Calculated properties

gas-phase oxidative addition Rh(MeCp) + H2 → RhH2(MeCp) / PW6B95-D3(BJ) on a saddle from the learned potential OrbMol-v2 (remark: not checked against measurements; DFT didn't confirm this saddle) / transition-state electronic energy relative to the separated reactants (triplet path, step 1 of 2): -4.8 kJ/mol / transition-state electronic energy relative to the separated reactants (triplet path, step 2 of 2): -45.4 kJ/mol
amorphous In-Ga-Zn oxide (In:Ga:Zn = 2:1:3), O atom (bonded to 2 In and 1 Ga; 3.84 Å from the defect) at interstitial H (charge -1; as a hydroxyl; nearest metals Zn at 2.5 Å, Zn at 2.5 Å, Zn at 2.6 Å, In at 2.7 Å and In at 2.7 Å) / r²SCAN (remark: such values missed their lab check; a learned potential made the glass; metals trap two of the electrons, and in HSE06 such forms are almost never as stable as charge +1; includes a lasting rearrangement of the glass; the sign means little, as η is near 1) / quadrupole coupling C_Q of ¹⁷O: 4.70 MHz / field-gradient asymmetry η: 0.92
non-crystalline SiO2 bearing 4.1 fluorine atoms per nm², etch step (*O)2SiF2 + CF2(g) → (*O)SiF2-CF2-*O (CF2 inserting into the Si-O back bond), at a site with one Si that starts bonded to F at 1.56, F at 1.58, O at 1.60 and O at 1.61 Å, whose 1.61 Å bond breaks, 1.45 nm² cell / HSE06-D3(BJ)//r2SCAN+rVV10 with a CCSD(T) cluster correction (remark: r2SCAN+rVV10 missed its lab check on barriers; one patch of a glass that a learned potential made; one site of one small amorphous model; the surface is metastable, as it has a lower form) / activation barrier (from the adsorbed state): 0.87 eV / transition-state energy (relative to the separated reactants): 0.67 eV / reverse barrier: 1.04 eV / overall barrier (largest rise from any state to a later one): 0.87 eV
Al(CH3)2F(ads) → Al(CH3)F(ads) + CH3(ads) on Al3Ti(110) with Al termination / harmonic transition-state theory on RPBE//rev-vdW-DF2 / log10 of the forward rate constant in s⁻¹ (200 °C): 11.7 / log10 of the forward rate constant in s⁻¹ (300 °C): 11.7 / log10 of the forward rate constant in s⁻¹ (400 °C): 11.8 / log10 of the backward rate constant in s⁻¹ (300 °C, per site at unit coverages): 9.8 / log10 of the reaction probability per collision from the gas (300 °C): -1.3
amorphous InGaZnO4 quenched at 3 K/ps, Ga atom (bonded to 5 O at 1.86 to 2.29 Å), defect-free, quenched sample 1 / LAK on r2SCAN geometries (remark: such values missed their lab check; a learned potential made the glass) / quadrupole coupling C_Q of ⁷¹Ga: 13.9 MHz
gas-phase reaction Ti(NMe2)3(OMe) → Ti(NMe2)2(OMe) + NMe2 / PBE0-D3(BJ) (remark: not checked against measurements) / bond dissociation enthalpy at 298 K: 305.9 kJ/mol / reaction entropy at 298 K and 1 bar: 193 J/(mol K)
amorphous In-Ga-Zn oxide (In:Ga:Zn = 2:1:2), O atom (bonded to 4 In; 3.32 Å from the defect) at interstitial H (charge +1; as a hydroxyl; nearest metals Zn at 2.5 Å, Zn at 2.5 Å, Zn at 2.5 Å, In at 2.6 Å and In at 2.7 Å) / r²SCAN (remark: not checked against measurements; a learned potential made the glass; the structure isn't a minimum in HSE06; without the cell's charged background, about 0.2 eV higher per unit of positive charge; with the core hole its sign may differ) / initial-state O 1s binding-energy shift (relative to its element's mean in the defect-free film): -0.19 eV / initial-state O 1s binding-energy shift (relative to the same atom without the defect): 0.10 eV
H interstitial in amorphous In-Zn-O (In:Zn = 1:3), mean over samples / HSE06 + transition-state theory with r2SCAN prefactors (remark: a learned potential made the glass; the activation energy is too high, to judge by measurements) / log10 of the defect's diffusivity in cm²/s (charge +1, at 100 °C): -19.0 / log10 of the defect's diffusivity in cm²/s (charge +1, at 200 °C): -15.2 / log10 of the defect's diffusivity in cm²/s (charge +1, at 300 °C): -12.7 / log10 of the defect's diffusivity in cm²/s (charge +1, at 400 °C): -11.0
aluminum nitride [P6_3mc], ordered Sc-for-Al substitution (1 per 2 Al sites), wurtzite structure, neutral AlScN2 cell of symmetry P3m1, Sc fills whole (0001) planes, in tension along [0001], other stresses relaxed / RPBE (remark: not checked against measurements; earlier instabilities weren't tested) / ideal tensile strength (first peak of the true stress): 25.1 GPa / engineering tensile strain at the peak stress: 17.5 % / change in the ideal tensile strength from the pure host's: -29.3 %
2H-WS2 (space group P63/mmc) with As replacing 1% of the S atoms (3.7×10²⁰ cm⁻³), bulk layered crystal, periodic array of neutral dopants, at the undoped r2SCAN+rVV10 lattice, no spin-orbit coupling / TASK on r2SCAN+rVV10 geometries (remark: not checked against measurements) / number of free holes per dopant: 1
aqueous deprotonation step [Fe(OH)3(H2O)]⁻ → [Fe(OH)4]²⁻ + H⁺ / LC-ωPBE-D3(BJ)/SMD//B3LYP-D4 with no outer waters and a literature proton hydration energy (remark: the same calculation in ωB97M-V/SMD missed its lab check; the method's mean absolute error on like measurements is 4.1 log units) / pKa at 25 °C: 18.7
polar orthorhombic (Pca21) Hf0.5Zr0.5O2 with Mg on 3.12% of the cation sites and compensating vacancies on 1.56% of the O sites, (111) film at -2% biaxial strain, one quasi-random Zr16Hf15MgO63 cell, lowest unconstrained path found for polarization reversal in 32 formula units / HSE06 on r2SCAN+rVV10 geometries (remark: not checked against measurements) / switching barrier: 29.4 meV per formula unit